Computed values

Formula, Symmetry, Case, Method, Remark, Result
a-Si3N4 with 4.3 NH2 sites and 4.3 NH sites per nm² of surface, -, "C atom (bonded to 2 H, C and Ga; one of 3 alike) of intact adsorbed GaEt3, 0.86 nm⁻² coverage", r2SCAN ΔSCF on r2SCAN+rVV10 geometries, "its lab check passed, but had no case like this; one small patch, and a learned potential made the glass; the surface is metastable, as it has a lower form", "C 1s binding energy (referenced to the vacuum level of the adsorbate-free surface, calibrated to one measured line) 287.33 eV"
reaction [Hf(OH)4(H2O)2] + C3H7NO2 ⇌ [Hf(C3H6NO2)(OH)3(H2O)] + 2 H2O in aqueous solution, -, "ligand, in any protonation state: L-alaninate", PBE0-D3(BJ)/SMD//B3LYP-D4 with no outer waters, "not checked against measurements, and ωB97M-V/SMD's mean absolute error on binding constants is 8.1 log units", log K at 25 °C 7.2
gaseous As(OH)2, -, name: dihydroxoarsenic, ωB97X-D3(BJ), -, shortest center-to-ligand As-O distance 1.771 angstrom; max. central atom-ligand distance d(As-O) 1.795 angstrom; angle O-As-O 95 deg
Au (gold), "Fm-3m, no. 225", "exchange of a solute Ag atom with a neighboring Au vacancy, 2.92 Å hop along (0, 0.5, 0.5) in fractional coordinates", r2SCAN + a wind-force scattering model, this method missed its lab check; the calculated sign isn't robust, "K (= Z*w·ρ, j ∥ jump direction, negative along the electron flow) -14 μΩ·cm"
amorphous phase of In-Ga-Zn-O with 1:1:2 cation stoichiometry, -, "O atom (bonded to 1 In, 1 Ga and 1 Zn; 3.18 Å from the defect) at an O vacancy (charge 0; the missing O was bonded to 1 In, 1 Ga and 2 Zn; nearest metals Zn at 1.8 Å, Ga at 2.1 Å, In at 2.5 Å, Zn at 2.6 Å and Zn at 2.9 Å)", LAK on r2SCAN geometries, such values missed their lab check; a learned potential made the glass, ¹⁷O quadrupolar coupling constant C_Q 4.20 MHz
amorphous In-Ga-Zn oxide (In:Ga:Zn = 1:1:4), -, "Zn atom (bonded to 4 O; 2.55 Å from the defect) at an O vacancy holding two H (charge +2; as one H on metal and a hydroxyl; the missing O was bonded to 1 Ga and 2 Zn; nearest metals Ga at 1.8 Å, Zn at 1.9 Å, Zn at 2.9 Å, Ga at 3.3 Å and Zn at 3.4 Å)", HSE06 on r2SCAN geometries, "such values missed their lab check; a learned potential made the glass; the sign means little, as η is near 1", C_Q (e²qQ/h) of ⁶⁷Zn -18.3 MHz
hydroxylated w-ZnO(0001) with a bridging OH coverage of 5.6 nm⁻², -, "surface O atom (bonded to H and Zn, and to B of the adsorbate; 0.7 Å above the adsorbate-free surface's top heavy atom) beside reacted BCl3 (split into BCl (on O) and 2 × Cl (on Zn)), 0.92 nm⁻² coverage", PBEsol ΔSCF on r2SCAN+rVV10 geometries, "its lab check passed, but had no case like this; the slab has an unscreened polarization field; the slab's own field lowers the top's lines by roughly 0.2 eV against the substrate's; other products may be lower", "O 1s binding energy (referenced to the vacuum level of the adsorbate-free surface, calibrated to one measured line) 536.87 eV; ΔBE(O 1s) vs. the substrate peak 3.35 eV"
gas-phase DEA pathway from Si2H5(NiPr2) to the fragment anion SiH3⁻ and its neutral counterpart SiH2(NiPr2), -, parent molecule: (diisopropylamino)disilane, CCSD(T)//ωB97X-D3(BJ), not checked against measurements, thermodynamic energy threshold E_thr at 0 K 1.76 eV
gas-phase reaction B(NEtMe)3 → B(NEtMe)2 + NEtMe, -, -, ωB97M-V//PBE0-D3(BJ), not checked against measurements, "bond dissociation enthalpy, ΔH_298 460.7 kJ/mol; Gibbs free energy change of the reaction at 298 K and 1 bar 394 kJ/mol; Gibbs free energy change of the reaction at 500 K and 1 bar 348 kJ/mol; Gibbs free energy change of the reaction at 700 K and 1 bar 303 kJ/mol"
aqueous-phase complex formation step [AlF2(H2O)4]⁺ + F⁻ ⇄ [AlF3(H2O)3] + H2O, -, -, PBE0-D3(BJ)/SMD//B3LYP-D4 with 12 explicit outer waters, the same calculation in ωB97M-V/SMD missed its lab check; the method's mean absolute error on like measurements is 2.2 log units, log10 of the complex formation constant at 25 °C 3.9
Os2Al3, "I4/mmm, no. 139", "anti-site disordering, long-range order parameter 0.00, where 1 is ordered and 0 random, begun with parallel moments", PBEsol, "the lattice partly rebuilt itself on relaxing; a cell changed shape, which a film might not allow", smallest nearest-neighbour separation between osmium atoms 2.46 angstrom; shortest Os–Al distance 2.39 angstrom; smallest nearest-neighbour separation between aluminum atoms 2.42 angstrom
Ta(CO) adsorbed on N-terminated ε-TaN(10-11), -, -, rev-vdW-DF2, -, "net adsorbate charge (Bader partitioning of the electron density) -0.04 e; work-function difference between the surface with and without the adsorbate, one adsorbate per 1.12 nm² -0.17 eV; largest harmonic frequency of the adsorbed species 1161 cm^-1"
bare anatase TiO2(101), -, "etch step *OH + *OH → *O + H2O(g) (H2O forming from OH and a neighbouring OH; once the site has reacted with 2 HF), 1.16 nm² cell", HSE06-D3(BJ)//r2SCAN+rVV10, not checked against measurements; a better way to the gas may need less, E_des of the gaseous product 0.80 eV
the aqueous cleavage of the Si-H bond of Si(SiH3)(PH2)(OH)-H (a cluster model of silicon with phosphorus) by water, -, "3 further explicit waters, in pure water, associative path", r2SCAN-D4/SMD//B3LYP-D4, this method missed its lab check; the change with temperature is unreliable, "log₁₀(k_TST/s⁻¹) per bond (pure H₂O, 80 °C) 0.2; log₁₀(k_TST/s⁻¹) per bond (pure H₂O, 160 °C) 1.0"
aqueous Si–N bond cleavage in Si(NH2)F2-NHSiH3 (Si3N4 cluster model) by H2O with the assistance of H3PO4, -, "1 M etchant, 3 more waters treated explicitly, associative channel", r2SCAN-D4/SMD//B3LYP-D4, "this method missed its lab check; in ωB97M-V/SMD it lies below a neighboring minimum, so is no barrier from that side", "relative Gibbs energy of TS4 (hydrogen transfer, 25 °C, separated reactants taken as zero) -65.6 kJ/mol; Gibbs energy of the seventh transition state relative to the separated reactants (H transfer, 25 °C) -64.6 kJ/mol"
hydrogen-terminated Si(110) surface, -, "reaction SiHSiH3(g) + H* → SiH2(SiH3)* (insertion in a surface bond) at a surface Si atom, A = 1.25 nm² per surface cell", RPBE//r2SCAN+rVV10, not checked against measurements; a structure isn't fully relaxed, "reaction energy ΔE, separated reactants → product -2.11 eV"
Al2O3 on InGaZnO4 (both amorphous), -, "O vacancy with added 2 F (charge 0; 0.5 Å into the amorphous Al2O3 from the interface; nearest its centre are F at 0.9 Å, F at 1.4 Å and Al at 1.6 Å) in a stack", PBEsol on HSE06 geometries, atoms' shifts narrowly missed their lab check; one small model of the interface; includes a wider rearrangement of the stack; atoms move off their sites, defect-induced initial-state O 1s CLS of a single atom at 3.2 Å from the centre of the defect 0.33 eV; defect-induced initial-state In 3d CLS of a single atom at 3.3 Å from the centre of the defect 0.42 eV; initial-state O 1s core-level shift (CLS) in binding energy due to the defect for a single atom at 3.4 Å from its centre (lower in value of 2 inequivalent sites there) -0.48 eV; initial-state O 1s BE shift due to the defect for the atom with the higher of 2 distinct values 3.4 Å from its center 0.19 eV; defect-induced initial-state Al 2p CLS of a single atom at 3.4 Å from the centre of the defect 0.14 eV; defect-induced initial-state Al 2p CLS of a single atom at 3.5 Å from the centre of the defect 0.56 eV
4H-silicon carbide, "P63mc, no. 186", "complex of interstitial carbon and the nitrogen interstitial, 4H polytype, charge 0, spin 1/2, about C1 symmetry, nucleus: Si with 4 C at 1.85 to 1.91 Å, 2.44 Å from the atom with the most spin, mean of 2 alike", HSE06, this charge is never the stable one, net unpaired spin inside the atomic Voronoi polyhedron 0.032 electrons; local s-channel spin population (PAW-sphere projection) 0.005 electrons; integrated p spin density inside the atomic PAW sphere 0.007 electrons; Nd↑ − Nd↓ in the atom's PAW sphere 0.009 electrons
oxygen vacancy (V_O) in amorphous indium gallium zinc oxide with In:Ga:Zn = 4:2:3, -, "mean over sites, EF = E_CBM, vs. ½O2", HSE06, "a learned potential made the glass; not checked against measurements; some of its traps are shallow in r2SCAN, and may ionise in a larger cell", "E_form, charge state 0 3.44 eV"
wurtzite BeO, P63mc, "vacancy of O next to interstitial H, charge -1, atom: Be with 1 H at 1.36 Å and 3 O at 1.70 to 1.81 Å, 1.4 Å from the defect", HSE06 ΔSCF on r2SCAN geometries, "such values missed their lab check, which had only other elements", "EB(Be 1s) − EB(Be 1s, perfect crystal) -1.30 eV"
the gas-phase ion-pair formation e⁻ + SiF3(NHMe) → SiF2(NHMe)⁺ + F⁻ + e⁻, -, -, ωB97M-V//ωB97X-D3(BJ), not checked against measurements, thermodynamic energy threshold E_thr at 0 K 10.87 eV
breaking of the Si–O bond by an aqueous HF2⁻ ion in a SiF3-OSi(NH2)3 cluster representing silicon oxynitride, -, "1 M etchant, 3 more waters treated explicitly, associative channel", ωB97M-V/SMD//B3LYP-D4, this method missed its lab check, electronic energy of the seventh transition state relative to the separated reactants (Si-O breaks) -94.9 kJ/mol; E_elec(PC) rel. to isolated reactants -142.2 kJ/mol
reactant complex of the gas-phase reaction HN(CH3)2 + Si(O)(OSiH3)2 → Si(OH)(OSiH3)2(N(CH3)2), -, "singlet; second reactant: a molecular model of a silanone, which is an Si=O; surface modeled: silica", ωB97X-D3(BJ), -, "entropy with respect to the infinitely separated reactants (298 K, 1 bar) -179.1 J/(mol K); net Hirshfeld charge on the first reactant moiety 0.45 e"
gas-phase dissociation Si(iBu)Cl2⁻ → Si(iBu)Cl⁻ + Cl, -, -, ωB97M-V//ωB97X-D3(BJ), not checked against measurements, dissociation energy at 0 K 4.79 eV
monoclinic hafnia, "P21/c, no. 14", "oxygen-site carbon, O site type: 3 × Hf at mean 2.08 Å, spin polarization 0 μB at q = +4 and 1 μB at q = +3, metastable minimum used for q = +4", HISS, it has rearranged away from the named sites; this method missed its lab check, (3+/4+) transition level above the valence band 2.84 eV; (3+/4+) transition level below the conduction band 3.74 eV
"Ru(0001), with a quarter layer of O in hcp hollows (2×2)", -, "Ta atom (bonded to 5 Cl, and to O of the surface) of intact adsorbed TaCl5, coverage 0.99 per nm²", r2SCAN+rVV10, -, length of the shortest tantalum–chlorine bond 2.31 angstrom; longest Ta–Cl bond length 2.64 angstrom; adsorbate–surface Ta–O bond length 2.01 angstrom; height relative to the topmost heavy atom of the surface before adsorption 1.6 angstrom
amorphous phase of In-Ga-Zn-O with 2:1:1 cation stoichiometry, -, "Zn atom (neighbours O at 1.94, 2.01 and 2.03 Å; H at 1.67 Å; nearest metal In at 2.95 Å; 1.67 Å from the defect) at interstitial H (charge -1; as H on metal; nearest metals Zn at 1.7 Å, In at 2.0 Å, Ga at 2.7 Å, In at 3.2 Å and In at 3.3 Å)", r2SCAN ΔSCF, "not checked against measurements; a learned potential made the glass; usually not the lowest form at this charge; without the cell's charged background, about 0.2 eV higher per unit of positive charge", Zn 2p core-level shift (CLS) from the mean Zn binding energy in the pristine film -0.09 eV
aqueous [Ga(C3H4N2)2(H2O)4]³⁺, -, "octahedral, singlet, ligand bound by 2 ring N, protonated at ring N ×2; ligand, in any protonation state: imidazole", ωB97M-V/SMD//B3LYP-D4 with no outer waters, -, orbital energy of the HOMO -9.687 eV; E(LUMO) (may correspond to a diffuse state) 0.360 eV; continuum solvation energy -1628.9 kJ/mol; dipole moment μ about the centre of mass 3.16 D
amorphous oxide of In and Ga in the atomic ratio 1:2, -, "O atom (bonded to 1 In and 2 Ga; 3.19 Å from the defect) at an O vacancy (charge +2; the missing O was bonded to 1 In and 2 Ga; nearest metals Ga at 2.1 Å, In at 2.1 Å, Ga at 2.2 Å, Ga at 2.6 Å and Ga at 3.4 Å)", r2SCAN, such values missed their lab check; a learned potential made the glass; includes a lasting rearrangement of the glass, ¹⁷O quadrupolar coupling constant C_Q 4.42 MHz; electric field gradient asymmetry parameter 0.50
lone tantalum adatom on suspended monolayer 1H-MoSe2 with a molybdenum monovacancy, -, -, r2SCAN+rVV10, "not checked against measurements; the atom falls into the opening, which then holds it; leaving the opening costs more", "ΔE‡ for passage through the sheet, relative to the landing site 0.00 eV"
bare hexagonal La2O3(0001), -, "reaction La* + TiCl4(g) → [1 Ti in La's place, with 1 Cl adsorbed]* + LaCl3(g) at a top La atom (originally bonded to 6 O), 1.20 nm² cell", HSE06-D3(BJ)//r2SCAN+rVV10, not checked against measurements, energy change of the conversion reaction -0.75 eV
the gas-phase ion-pair formation e⁻ + GeMeI3 → GeI3⁻ + CH3⁺ + e⁻, -, -, PBE0-D3(BJ)//ωB97X-D3(BJ), not checked against measurements, thermodynamic energy threshold E_thr at 0 K 9.19 eV